Compound  Symmetry  Functional  Mean distance between the Rb site and its first-shell neighbors [Å]
monoclinic Rb2SnSeTe  P2_1/m, #11  DFT-r2SCAN  3.595